First-principles data

crystal; space group; method; band centre from the valence band top (filled shells, Cl 3p) [eV]
RbLiUCl6; P-31c; r²SCAN+U; -2.38